r2SCAN+rVV10 gives monoclinic Cu₈Hg₃IrSe₈Si₄Te₈ (space group No. 5) a net spin moment of 0.0 μB/atom. r2SCAN meta-GGA predicts that the carbon interstitial in monoclinic GePtY₂ (space group No. 11) has a binding energy for single-C insertion of -1.38 eV, a relaxation volume Ω_rel of an interstitial carbon atom of -0.2 Å^3 and a change in the cell's net magnetic moment due to a single carbon interstitial of 0.00 Bohr magnetons. vdW-DF3-opt2 predicts that trigonal Te₂Zr(0001) surface (space group No. 164) has a γ_surf of 0.2 J m⁻². r2SCAN meta-GGA gives Ba3Ir2Ga (space group P21/c) a net spin moment of 0.0 μB/atom.